According to GGA-PBEsol, AuCsF5 (space group C2/m, #12) has a lowest q = 0 optical phonon frequency ν_opt (minus sign if imaginary) of 49.70 cm⁻¹.
At the HSE12s level, Cd3AsClI2 (space group Pm, #6) shows a calculated Eg (direct) of 1.604 eV, a direction-averaged hole mass mh (harmonic mean) of 0.329 mₑ, a G_Hill of 7.62 GPa, a VRH Young's modulus of 20.36 GPa, an isotropic Poisson ratio (VRH) of 0.336 and an aggregate compressional wave velocity VP of 2.588 km s⁻¹.
At the GGA-PBEsol level, RhSn2Cu9 (space group Immm, #71) shows an aggregate compressional wave velocity VP of 4.548 km s⁻¹, an isotropic aggregate VS of 2.034 km s⁻¹ and a Debye temperature ΘD from the average sound velocity of 289.1 K.
According to PBEsol+SOC, Nb2VTiO8 (space group Immm, #71) has a DOS near EF (about ±0.4 eV) of 0.484 states/eV per atom, a largest on-site spin moment of 1.842 μ_B and a largest absolute orbital contribution to an atom's magnetic moment of 0.051 μ_B.